Simulation summary

BeZn₃S₄ (space group P3m1, no. 156) (ε_biax = +1% in the (11-20) plane) was studied in PBEsol+D3, where its hole mass (harmonic mean over directions) equals 0.502 m_e.
Within revTPSS, Rh2O3 (space group R-3c) (+1.5% biaxial strain in the (10-10) plane, other dimensions held) is found to have a hole mass (harmonic mean over directions) of 2.594 m_e.
Within GFN1-xTB (tight binding), a two-dimensional (2D) nanosheet of tungsten diselenide (+0.5% equibiaxial in-plane strain) is found to have a hole mass (harmonic mean over directions) of 0.802 m_e, an energy relative to the unstrained cell of 0.598 meV/atom and a mean in-plane stress, positive in tension of 0.602 N/m.
KScTi₂O₆ (space group Pmm2, no. 25) was studied in r2SCAN, where its hole mass (harmonic mean over directions) equals 2.167 m_e.
Within r2SCAN, SnCdO₂ (space group Cm, no. 8) (in the SnGeO₂ lattice) is found to have a hole mass (harmonic mean over directions) of 0.869 m_e.
Within r2SCAN, ScCu₂GaO₄ (space group P-3m1, no. 164) (remark: doubtful) is found to have a hole mass (harmonic mean over directions) of 1.281 m_e.
ordered W₀.₂₅Mo₀.₇₅S₂ (space group Imm2, no. 44) (ε_biax = +0.8% in the (010) plane) was studied in GFN1-xTB (tight binding) (remark: doubtful: it relaxed to a cell whose proportions differ from the given one's by over 8%), where its hole mass (harmonic mean over directions) equals 0.906 m_e, its energy relative to the unstrained cell equals 1.389 meV/atom and its mean in-plane stress, positive in tension equals 1.562 GPa.
Within PBE+D3, gamma-GaSe (space group R3m) (-2% biaxial strain in the (0001) plane) is found to have a hole mass (harmonic mean over directions) of 0.280 m_e, an energy relative to the unstrained cell of 7.176 meV/atom and a mean in-plane stress, positive in tension of -2.298 GPa. Measurements on GaSe (phase not stated) find a hole mass of 0.5 m_e (density-of-states, approximate value, p-type, Hall constant).